La2FeAlO6 in Fm-3m, at 5 GPa / vdW-DF2 / largest on-site spin moment: 3.901 μB
TiVO3 in R3c, rhombohedral / DFT-PBE / largest on-site spin moment: 1.810 μB